low-density a-InGaZnO4 (ρ = 5.24 g/cm³), Zn atom (bonded to 3 O; 2.37 Å from the defect) at an O vacancy (charge 0; the missing O was bonded to 1 Ga and 2 Zn; nearest metals Ga at 1.4 Å, Zn at 1.6 Å, Zn at 2.4 Å, Zn at 3.2 Å and In at 3.5 Å) by HSE06 on r²SCAN geometries (remark: such values missed their lab check; a learned potential made the glass) => ⁶⁷Zn quadrupole coupling constant (C_Q) 48.5 MHz